Calculated properties

| compound | space group | functional | band centre from the valence band top (filled shells, Cl 3p) [eV] |
|---|---|---|---|
| PuRbCl<sub>6</sub> | P-31c | r2SCAN+U | -1.12 |